Within HSEsol, monoclinic TlGaS2 [C2/c] is found to have a formation energy of -0.72 eV/atom.
Within r2SCAN+U, LiFeO4 [P42/n, #86] is found to have a calculated least direct gap of 2.16 eV.
BeNiW [Pnma, #62] was studied in DFT (PBE), where its net magnetic moment equals 0.00 μB/atom.
EuCuScTe3 [Cmcm] was studied in HSE06 hybrid DFT, where its calculated band gap equals 0.76 eV.
Sb6O13 [Imm2, #44] was studied in r2SCANh, where its volume equals 14.3 Å³/atom.
Bi2Ba4O9 [P321, #150] was studied in DFT (PBE), where its density equals 6.65 g/cm³, its energy above competing phases equals 0 meV/atom and its cohesive energy equals 4.64 eV/atom.
TlZrGd [P63/mmc, #194] was studied in DFT (PBE), where its density equals 9.57 g/cm³, its energy above competing phases equals 155 meV/atom, its cohesive energy equals 4.07 eV/atom and its states at Fermi level equals 0.70 per eV per atom.
Within HSEsol, silicon disulfide [Pnma, #62] is found to have a net magnetic moment of 0.00 μB/atom.